Simulation summary

crystal & functional & energy change from the start [eV] \\
\hline
Si: silicon with 3 B and 1 Ga added, and 3 Si removed, in charge state −1, structure 927dc1 & DFT (r2SCAN) & 0.02 \\
HfO2: polar orthorhombic HfO2 with 1 La and 2 O added, and 1 Hf removed, in charge state −1, structure c88095 & PBEsol & -0.44 \\